Simulation summary

We ran r2SCAN+rVV10 on r2SCAN geometries on Mo_i in amorphous Ta$_{3}$N$_{5}$ (cell average, taking the minimum-energy configuration from each cell) (remark: not checked against measurements; a learned potential made the glass) and found that its transition level (6+/5+) above E$_{v}$ is 1.09 eV, its transition level (5+/4+) above E$_{v}$ is 1.09 eV and its transition level (4+/2+) above E$_{v}$ is 1.21 eV.